DFT results

orthorhombic Zr₃AlN in Cmcm, #63
functional: PBE
DOS within ~0.4 eV of EF: 0.601 states/eV per atom

monoclinic GaAl₅As₆ in C2/m, #12, neutral antisite Ga on the Al sublattice (Ga_Al) (site 2 of 3), 36 atoms per supercell
functional: PBE+D4
DOS within ~0.4 eV of EF: 0.296 states/eV per atom